Compound & Method & Shortest Ba-O distance (centre to ligand) [Å] & Longest Ba-O distance (centre to ligand) [Å] & Intrinsic atomic orbital charge on the central Ba [e] & Bader charge on the central Ba [e] \\
\hline
gaseous Ba(OAc)2 & PBE0-D3(BJ) & 2.576 & 2.587 & 1.89 & 1.71 \\